Computed values

r2SCAN+rVV10 run on Pnma CaTiO3(010) on I-42d CuBSe2(101) finished: W_sep = 0.724 J m-2, closest atomic contact across the interface = 1.92 Å, interface dipole = -2.08 eV
the RPA on formation and cohesion (on r2SCAN's orbitals) run on Ta3CoB5 in P-62m finished: RPA atomization energy per atom = 6.88 eV/atom
r2SCAN+rVV10 with HSE06 band edges run on Fm-3m K2Se(111) on Fm-3m BaS(100) finished: valence-band edge of K2Se above that of BaS = 0.269 eV, conduction-band edge of K2Se above that of BaS = 0.165 eV
r2SCAN+rVV10 run on NiTe2 (0001) on top of SnS2 (0001) (remark: this method failed a lab check: work of separation) finished: W_sep = 0.308 J m-2
r2SCAN+rVV10 run on F-43m SiC(110) on Pmn21 Te2SO7(010) finished: W_sep = 0.368 J m-2, closest atomic contact across the interface = 1.73 Å, interface dipole = -0.0231 eV
r2SCAN+rVV10 run on Pm-3m ScAl3(100) on Fm-3m LiF(100) finished: closest atomic contact across the interface = 2.32 Å, interface dipole = 2.02 eV
r2SCAN+rVV10 run on F-43m CdS(110) on F-43m InP(110) finished: W_sep = 1.39 J m-2, closest atomic contact across the interface = 2.52 Å, interface dipole = 0.196 eV
r2SCAN+rVV10 run on hexagonal Co (10-11) on top of Th3P4 (110) (remark: this method failed a lab check: work of separation) finished: W_sep = 3.00 J m-2
r2SCAN+rVV10 run on I4/mmm In(001) on P42/mbc PdSe(100) (remark: this method failed a lab check: work of separation) finished: W_sep = 1.54 J m-2
r2SCAN+rVV10 run on SrO (100) on top of ferroelectric orthorhombic ZrO2 (100) finished: W_sep = 1.31 J m-2, closest atomic contact across the interface = 2.18 Å, interface dipole = -3.01 eV
r2SCAN+rVV10 with HSE06 band edges run on F-43m InP(110) on P42/mnm MgH2(101), fit 2 finished: valence-band edge of InP above that of MgH2 = 1.98 eV, conduction-band edge of InP above that of MgH2 = -1.52 eV
r2SCAN+rVV10 with HSE06 band edges run on P-3m1 MgCl2(0001) on P21/m V2O5(001) finished: valence-band edge of MgCl2 above that of V2O5 = 0.882 eV, conduction-band edge of MgCl2 above that of V2O5 = 5.05 eV
r2SCAN+rVV10 run on Y2C (0001) on top of Mn2Au (110), coincidence cell 2 finished: W_sep = 2.86 J m-2, closest atomic contact across the interface = 2.88 Å, work function of Y2C minus that of Mn2Au = -0.691 eV
AMSET in r2SCAN run on HfCa2GeO6 in P2_1/c, temperature: 300, carriers: electrons, doping: 19 finished: electron mobility at 300 K (AMSET) = 54 cm2/V·s, AMSET thermopower at n = 10¹⁹ cm⁻³ and T = 300 K = -248 μV/K, AMSET power factor at 300 K and optimal electron doping = 15.7 μW/(cm K²)
r2SCAN+rVV10 run on Ir (100) on top of cubic C (100) finished: closest atomic contact across the interface = 1.92 Å
r2SCAN+rVV10 with HSE06 band edges run on Cd (0001)/La-terminated X1 oxyorthosilicate-structured La2SiO5 (010) stack finished: electron barrier height = 2.41 eV